Simulation summary

orthorhombic BiPS4 (bismuth thiophosphate) in Ibca, No. 73
functional: r2SCAN0
calculated Eg: 3.38 eV